First-principles data

| Crystal | Symmetry | Case | Functional | Remark | Result |
|---|---|---|---|---|---|
| Sr2Rh5Zn5 | Pmmm, orthorhombic | neutral B in an interstitial position (B_i), 24-atom host supercell | PBEsol | - | density of states within about 0.4 eV of the Fermi level 0.550 states/eV per atom |
| TiTaO4 | P21/c | - | PBEsol | - | volume 11.1 Å³ per atom |
| Mg5PdAg4(110) | P4/mmm, tetragonal | 9.2 Å thick film | r2SCAN | - | density of states within about 0.2 eV of the Fermi level 0.424 states/eV per atom |
| Ca2MnI6 | R-3, rhombohedral | - | rVV10 | doubtful | electron effective mass 3.77 electron masses |
| NbReS2Te2 | Imm2 | neutral S vacancy (next to 2 Nb and 1 Re), 36-atom cell | PBEsol | - | density of states within about 0.4 eV of the Fermi level 0.537 states/eV per atom |
| ordered MgSe0.25Te0.75(11-20) | R3m, rhombohedral | 11.2 Å thick film | r2SCAN | - | surface energy 0.38 J/m² |
| Cs3RbRhO4 | Cm, monoclinic | - | MACE-MPA-0 (machine-learned potential) | - | volume 25.0 Å³ per atom |
| TaTcIrAl(110) | F-43m, cubic | 10.9 Å thick film | r2SCAN | - | surface energy 2.90 J/m² |